First-principles data

crystal	space group	case	method	remark	frequency below which phonons carry 50% of the heat [THz]	phonon MFP at 50% thermal conductivity accumulation [nm]
4H-SiC	P6_3mc	point defect Al(Si), polytype 4H, site Si_h, q = -1, N_def = 1E20 cm^-3, T = 300 K, BTE-RTA, carrier scattering excluded	HSE06 (partly with r2SCAN force constants) + T-matrix and Boltzmann transport	the same calculation in r2SCAN missed its lab check on dopants that give free carriers; the defect's scattering is probably a little low	4.5	1000